First-principles data

transition-state theory on rev-vdW-DF2//r2SCAN+rVV10 run on amorphous Ta2O5 with 4.7 OH per nm², dimethylbis(methylcyclopentadienyl)hafnium adsorbed, 1.27 nm² cell (remark: not checked against measurements; one patch of a glass that a learned potential made; the slab has a lower form) finished: Ea(molecular desorption, 250 °C) in the Arrhenius rate law = 1.08 eV, common logarithm of k_des in s⁻¹ for the molecularly adsorbed species leaving intact at 150 °C = 5.5, common logarithm of k_des in s⁻¹ for the molecularly adsorbed species leaving intact at 250 °C = 8.0, common logarithm of k_des in s⁻¹ for the molecularly adsorbed species leaving intact at 350 °C = 9.6, common logarithm of k_des in s⁻¹ for the molecularly adsorbed species leaving intact at 450 °C = 10.8
transition-state theory on rev-vdW-DF2//r2SCAN+rVV10 run on bare Ru(0001) slab, (ethylcyclopentadienyl)(pyrrolyl)ruthenium adsorbed on a full inhibitor layer of aniline (bound by aniline → C6H6N* + ½ H2; 1.9 per nm²), less one molecule per cell,, simulation cell cross-section 1.57 nm² (remark: not checked against measurements; with estimated vibrations) finished: Ea(molecular desorption, 250 °C) in the Arrhenius rate law = 3.32 eV, common logarithm of k_des in s⁻¹ for the molecularly adsorbed species leaving intact at 150 °C = -21.5, common logarithm of k_des in s⁻¹ for the molecularly adsorbed species leaving intact at 250 °C = -13.9, common logarithm of k_des in s⁻¹ for the molecularly adsorbed species leaving intact at 350 °C = -8.8
transition-state theory on optB88-vdW//r2SCAN+rVV10 run on amorphous SiO2 surface bearing 4.1 OH groups per nm², RuO4 adsorbed on a full inhibitor layer of methanesulfonic acid (bound by MeSO3H + OH* → CH3SO3* + H2O; 3.4 per nm²), less one molecule per cell,, simulation cell cross-section 1.45 nm² (remark: not checked against measurements; one patch of a glass that a learned potential made; the slab has a lower form; with estimated vibrations) finished: Ea(molecular desorption, 250 °C) in the Arrhenius rate law = 0.55 eV, common logarithm of k_des in s⁻¹ for the molecularly adsorbed species leaving intact at 150 °C = 8.8, common logarithm of k_des in s⁻¹ for the molecularly adsorbed species leaving intact at 250 °C = 10.1, common logarithm of k_des in s⁻¹ for the molecularly adsorbed species leaving intact at 350 °C = 10.9
transition-state theory on r2SCAN+rVV10 run on bare W(110) slab, Mo(CO)6 adsorbed on a full inhibitor layer of 1-hexyne (bound by BuCCH → C6H9* + ½ H2; 5.4 per nm²), less one molecule per cell,, simulation cell cross-section 1.48 nm² (remark: not checked against measurements; its electronic state is in doubt; with estimated vibrations) finished: Ea(molecular desorption, 250 °C) in the Arrhenius rate law = 0.37 eV, log₁₀ of the Arrhenius prefactor for desorption of the intact molecule, in s⁻¹, at 250 °C = 16.4, common logarithm of k_des in s⁻¹ for the molecularly adsorbed species leaving intact at 150 °C = 12.0, common logarithm of k_des in s⁻¹ for the molecularly adsorbed species leaving intact at 250 °C = 12.9
transition-state theory on r2SCAN+rVV10 run on amorphous Al2O3 surface bearing 7.2 OH groups per nm², MoCl5 adsorbed on a full inhibitor layer of ethanethiol (bound by EtSH + OH* → C2H5S* + H2O; 4.5 per nm²), simulation cell cross-section 1.11 nm² (remark: not checked against measurements; one patch of a glass that a learned potential made; the slab has a lower form; with estimated vibrations) finished: Ea(molecular desorption, 400 °C) in the Arrhenius rate law = 1.09 eV, log₁₀ of the Arrhenius prefactor for desorption of the intact molecule, in s⁻¹, at 400 °C = 19.4, common logarithm of k_des in s⁻¹ for the molecularly adsorbed species leaving intact at 250 °C = 8.9, common logarithm of k_des in s⁻¹ for the molecularly adsorbed species leaving intact at 400 °C = 11.3, common logarithm of k_des in s⁻¹ for the molecularly adsorbed species leaving intact at 550 °C = 12.7
transition-state theory on rev-vdW-DF2//r2SCAN+rVV10 run on amorphous Si3N4 with 4.3 NH2 and 4.3 NH per nm², MoO2Cl2 adsorbed on a full inhibitor layer of 1,2,4-triazole (bound by triazole + NH2* → C2H2N3* + NH3; 3.4 per nm²), 1.16 nm² cell (remark: not checked against measurements; one patch of a glass that a learned potential made; the slab has a lower form; with estimated vibrations) finished: Ea(molecular desorption, 400 °C) in the Arrhenius rate law = 1.08 eV, common logarithm of k_des in s⁻¹ for the molecularly adsorbed species leaving intact at 250 °C = 7.3, common logarithm of k_des in s⁻¹ for the molecularly adsorbed species leaving intact at 400 °C = 9.7, common logarithm of k_des in s⁻¹ for the molecularly adsorbed species leaving intact at 550 °C = 11.1
transition-state theory on optB88-vdW//r2SCAN+rVV10 run on bare Cu(111) slab, N,N-dimethylaniline adsorbed, simulation cell cross-section 0.88 nm² (remark: not checked against measurements) finished: Ea(molecular desorption, 250 °C) in the Arrhenius rate law = 1.01 eV, common logarithm of k_des in s⁻¹ for the molecularly adsorbed species leaving intact at 150 °C = 5.2, common logarithm of k_des in s⁻¹ for the molecularly adsorbed species leaving intact at 250 °C = 7.6, common logarithm of k_des in s⁻¹ for the molecularly adsorbed species leaving intact at 350 °C = 9.1, common logarithm of k_des in s⁻¹ for the molecularly adsorbed species leaving intact at 450 °C = 10.2
transition-state theory on optB88-vdW//r2SCAN+rVV10 run on bare Mo(110) slab, Mo(CO)6 adsorbed on a full inhibitor layer of pyrrole (bound by pyrrole → C4H4N* + ½ H2; 4.6 per nm²), simulation cell cross-section 1.54 nm² (remark: not checked against measurements; with estimated vibrations) finished: Ea(molecular desorption, 250 °C) in the Arrhenius rate law = 0.59 eV, common logarithm of k_des in s⁻¹ for the molecularly adsorbed species leaving intact at 150 °C = 9.4, common logarithm of k_des in s⁻¹ for the molecularly adsorbed species leaving intact at 250 °C = 10.8, common logarithm of k_des in s⁻¹ for the molecularly adsorbed species leaving intact at 350 °C = 11.6
transition-state theory on optB88-vdW//r2SCAN+rVV10 run on clean TiN(100), tetrakis(dimethylamido)zirconium adsorbed on a full inhibitor layer of bis(dimethylamino)dimethylsilane (bound by SiMe2(NMe2)2 → SiC4H12N* + C2H6N*; 1.1 per nm²), simulation cell cross-section 1.78 nm² (remark: not checked against measurements; with estimated vibrations) finished: Ea(molecular desorption, 250 °C) in the Arrhenius rate law = 0.90 eV, common logarithm of k_des in s⁻¹ for the molecularly adsorbed species leaving intact at 150 °C = 8.2, common logarithm of k_des in s⁻¹ for the molecularly adsorbed species leaving intact at 250 °C = 10.3, common logarithm of k_des in s⁻¹ for the molecularly adsorbed species leaving intact at 350 °C = 11.7
transition-state theory on r2SCAN+rVV10 run on amorphous HfO2 with 6.7 OH per nm², dimethylbis(methylcyclopentadienyl)hafnium adsorbed on a full inhibitor layer of bis(dimethylamino)dimethylsilane (bound by SiMe2(NMe2)2 + H* → SiC4H12N* + C2H7N; 1.7 per nm²), less one molecule per cell,, 1.19 nm² cell (remark: not checked against measurements; one patch of a glass that a learned potential made; with estimated vibrations) finished: Ea(molecular desorption, 250 °C) in the Arrhenius rate law = 1.20 eV, log₁₀ of the Arrhenius prefactor for desorption of the intact molecule, in s⁻¹, at 250 °C = 18.4, common logarithm of k_des in s⁻¹ for the molecularly adsorbed species leaving intact at 150 °C = 4.1, common logarithm of k_des in s⁻¹ for the molecularly adsorbed species leaving intact at 250 °C = 6.8, common logarithm of k_des in s⁻¹ for the molecularly adsorbed species leaving intact at 350 °C = 8.7